reaction Co(CH3C(O)CHC(CH2)O)(acac)* → Co(acac)* + CH3C(O)CHC(CH2)O* on Al/Co-terminated CoAl(110), acac: acetylacetonate / rev-vdW-DF2 (remark: this method missed its lab check; the program warned about an electronic state; the barrier may be far too high, as the path may not begin at the reactant's lowest pose; DFT didn't follow the whole path) / activation barrier relative to the adsorbed reactant 0.68 eV
a-InGaZnO4 with a surface OH coverage of 6.9 per nm², tetrakis(dimethylamido)hafnium adsorbed on a full inhibitor layer of (dimethylamino)trimethylsilane (bound by SiMe3(NMe2) + H* → SiC3H9* + C2H7N; 3.4 per nm²), less one molecule per cell,, 1.16 nm² supercell / transition-state theory on optB88-vdW//r²SCAN+rVV10 (remark: not checked against measurements; one patch of a glass that a learned potential made; the slab has a lower form; with estimated vibrations) / Ea(molecular desorption, 250 °C) in the Arrhenius rate law 0.95 eV / log10(k_des/s⁻¹) for molecular desorption at 150 °C 7.7 / log10(k_des/s⁻¹) for molecular desorption at 250 °C 9.9 / log10(k_des/s⁻¹) for molecular desorption at 350 °C 11.4
Al–Ce co-doped polar o-phase HfO2 (Pca2_1) with Al on 6.25% and Ce on 3.12% of cation sites, compensated by vacancies on 1.56% of O sites, mechanically free, single SQS configuration Hf29Al2CeO63, uniform polarization flip, spacer layers turn polar and polar layers turn into spacers / r²SCAN+rVV10 (remark: not checked against measurements; another path to the same state is lower) / polarization reversal barrier 78.4 meV per formula unit
monoclinic gallium oxide, Ni_Ga, Ga site surrounded by 6 O atoms averaging 2.00 Å away, m_tot(q = 0) = 1 μB, m_tot(q = -1) = 2 μB / HSE06 (remark: a lower electronic state was found; such energies were too low in their lab check) / photon energy of vertical emission on electron capture at charge 0, if radiative 1.24 eV / vertical photoionization energy for electron emission from charge state -1 3.54 eV
6L-MoS2 in the AbA-BcB-AbA-BcB-AbA-BcB configuration, sites labeled bottom to top, uppercase for anions and lowercase for cations / r²SCAN+rVV10 / vertical distance between the adjacent surface atomic planes of layers 1 and 2, counted from the bottom 3.104 Å / vertical distance between the adjacent surface atomic planes of layers 2 and 3, counted from the bottom 3.094 Å / vertical distance between the adjacent surface atomic planes of layers 3 and 4, counted from the bottom 3.092 Å / vertical distance between the adjacent surface atomic planes of layers 4 and 5, counted from the bottom 3.095 Å / vertical distance between the adjacent surface atomic planes of layers 5 and 6, counted from the bottom 3.106 Å
Si(100) (2×1) reconstructed surface with every dimer atom capped by one Cl, reaction Mo(CO)6 → Mo(CO)5* + CO, 1.18 nm² supercell / r²SCAN+rVV10 / dTS(Mo–Cl) of the bond formed in the reaction 3.23 Å / dTS(Mo–C) of the bond cleaved in the reaction 3.30 Å / lower bound on ν_imag of the transition state 59 1/cm / zero-point correction to the TS energy referenced to the separated reactants -0.04 eV
substitutional Hf impurity at a lattice site 0.7 Å beneath the (10-10) surface of Ru / rev-vdW-DF2 / signed vertical distance of Hf above the clean slab's top atoms -0.49 Å / Hf offset from the lattice site 0.20 Å / nearest-neighbor Hf–Ru distance 2.70 Å / atoms-in-molecules (AIM) charge of hafnium 1.36 e / maximum host-atom displacement Δr_max 0.13 Å
amorphous Ga-Zn-O with Ga:Zn = 1:5, Zn atom (with a share of the trapped electrons; neighbours O at 2.05, 2.07 and 2.21 Å; nearest metal Zn at 2.50 Å; 2.33 Å from the defect) at interstitial H (charge -1; as a hydroxyl; nearest metals Zn at 2.3 Å, Zn at 2.4 Å, Ga at 2.5 Å, Zn at 2.5 Å and Zn at 2.6 Å) / r²SCAN (remark: such values missed their lab check; a learned potential made the glass; it may ionize in a larger cell; metals trap two of the electrons, and in HSE06 such forms are almost never as stable as charge +1; includes a lasting rearrangement of the glass) / QCC C_Q for Zn-67 21.6 MHz / asymmetry parameter η of the electric field gradient tensor 0.74
the intermediate in the aqueous cleavage of the Si-O bond of Si(OSiH3)(OH)2-OSiH3 (a cluster model of SiO2) by H2PO4⁻, 3 further explicit waters, etchant at 1 mol/L, associative path; at this point: adduct / ωB97M-V/SMD//B3LYP-D4 / WBI of the Si–O bond to the leaving group 0.66 / intrinsic atomic orbital (IAO) charge on the Si center 1.86 e / charge of the departing O atom in the intrinsic atomic orbital basis -1.02 e
gas-phase dissociative electron attachment e⁻ + CuH(hfac) → CuH⁻ + hfac, hfac: hexafluoroacetylacetonato / B2GP-PLYP-D3(BJ)//ωB97X-D3(BJ) (remark: not checked against measurements) / thermochemical threshold at 0 K 2.03 eV
polar orthorhombic zirconia, Ti_i, each chemical potential set to the energy per atom of the pure element / HSE06 (remark: a lower state may be missing; a hybrid suits this metal reservoir poorly; not checked against measurements) / formation energy at the VBM for charge state 0 3.32 eV
wet chemical oxidation of the Si-Si bond of Si(SiH3)2(OH)-SiH3 (Si cluster model) with aqueous H2SO5, 3 further explicit waters, etchant at 1 mol/L, its parts already together, an alternative to the lowest path found, one-step oxidation / PBE0-D3(BJ)/SMD//B3LYP-D4 (remark: this method missed its lab check) / Gibbs free energy barrier at 25 °C (largest rise from the reactants or any preceding minimum) 95.1 kJ mol⁻¹